First-principles data

At the r²SCAN on r²SCAN+rVV10 geometries level, intact adsorbed SiHMe3 on amorphous HfO2 with a surface fluorine density of 6.7 nm⁻² (surface coverage 0.84 nm⁻²) (remark: one small patch, and a learned potential made the glass; the surface is metastable, as it has a lower form) shows a ΔE_vac (adsorbate-covered minus adsorbate-free surface) of -0.63 eV.